VWAsP (Pmn21), (100) surface, 9.8 Å film; DFT (PBEsol); surface energy γ 2.2 J m⁻²
WVS2Se2 (Pm), neutral S_i, 24-atom supercell, referenced to the pure elements; SOGGA (remark: doubtful: it includes the strain energy of another functional's geometry); defect formation energy 1.1 eV
Nb3AlC (Cmcm); hybrid DFT (HSE06); near-Fermi-level density of states (DOS, window half-width ≈ 0.4 eV) 0.357 states/eV per atom
TaNb2Ir (P42/mmc); hybrid DFT (HSE06); near-Fermi-level density of states (DOS, window half-width ≈ 0.4 eV) 0.456 states/eV per atom
Nb2V3Fe (R-3m), Mn substituting for Fe, 1 in 4; revTPSS (remark: doubtful: it includes the strain energy of another functional's geometry); energy of substitution -0.2 eV
(11-20)-oriented LuBiO2 surface (R-3m), 6.8 Å slab; vdW-DF-cx; near-Fermi-level density of states (DOS, window half-width ≈ 0.2 eV) 0.088 states/eV per atom
(100)-oriented CeNi2As2 surface (P4/nmm), 8.3 Å slab; DFT (PBEsol); near-Fermi-level density of states (DOS, window half-width ≈ 0.2 eV) 1.750 states/eV per atom
ZrVTe4, neutral Va_Te (next to 1 V and 2 Zr) in a sheet, 36-atom supercell; r2SCAN+rVV10; near-Fermi-level density of states (DOS, window half-width ≈ 0.4 eV) 0.449 states/eV per atom; spin polarization near the Fermi level 55.44 %; maximum local spin moment 2.045 μ_B
(11-20)-oriented Mg4Pt2GaGe surface (P-6m2), 10.9 Å slab; hybrid DFT (HSE06); computed electronic band gap 0.0 eV
Nb2Pt (P4/nmm); MACE-MPA-0 (machine-learned potential); mean atomic volume 17 Å³ per atom
HfVO4 (Pmc21); DFT (PBEsol); magnetic moment per atom 0.2 μ_B/atom
ZrMnPt2 (I4/mmm), (100) surface, 12.0 Å film; hybrid DFT (HSE06); WF 4.1 eV